DFT results

PET-OMat-S (machine-learned potential) gives Ta2Cr3Mn (space group Cmmm) an atomic volume of 14.0 Å^3/atom. DFT-r2SCAN gives WCo2Pt (space group I-4m2) an atomic volume of 13.0 Å^3/atom. DFT-PBEsol predicts that the (100) surface of Co4Ni3 (space group Immm) (3.6 Å film) has a density of states within about 0.2 eV of the Fermi energy of 1.368 states/eV per atom, a spin polarization near E_F of -73.28 % and a maximum local spin moment of 1.889 μB. r²SCAN+rVV10 predicts that a Be2Te3Zn(010) slab (space group Cc) (thickness t = 6.1 Å) has a γ_surf of 0.54 J m⁻². DFT-HSE06 gives Au2PdSn2 (space group C2/c) (remark: doubtful) a density of states within about 0.2 eV of the Fermi energy of 0.300 states/eV per atom. DFT-HSE06 gives the (010) surface of Mg2GaGe (space group P21/m) (7.9 Å film) a density of states within about 0.2 eV of the Fermi energy of 0.334 states/eV per atom. DFT-r2SCAN gives N-site H (next to 5 Sc and 1 Ti) in N4Sc3Ti (space group Cmmm) (1/16 substitution) a density of states within about 0.4 eV of the Fermi energy of 0.238 states/eV per atom. SCAN+rVV10 gives a Fe2RhTi(110) slab (space group F-43m) (thickness t = 6.2 Å) (remark: doubtful) a net magnetization of 1.19 Bohr magnetons per atom. DFT (LDA) gives an Au3O4(001) slab (space group P21/c) (thickness t = 8.1 Å) an E_vac − E_F of 7.04 eV. GAM gives Pd-site Ni (next to 4 Au, 7 Pd and 1 W) in AuPd4W (space group Pmmm) (1/24 substitution) a density of states within about 0.4 eV of the Fermi energy of 0.613 states/eV per atom. PBE0 predicts that Al-site Mo (next to 3 C) in Al6C3N2 (space group R-3m) (1/18 substitution) has a calculated ε(lowest unoccupied) − ε(highest occupied) of 0.000 eV and a maximum local spin moment of 1.331 μB. DFT-r2SCAN predicts that a BaBi2Sn(001) slab (space group Cmcm) (thickness t = 9.0 Å) has an E_vac − E_F of 4.00 eV.